First-principles data

- rhombohedral GeTe, +1.5% biaxial strain in the (0001) plane, other dimensions held: DFT (r2SCAN) mean NN distance 2.837 Å, minimum distance from Ge to its nearest neighbors 2.837 Å, longest Ge–X distance (X = first-shell neighbor) 3.328 Å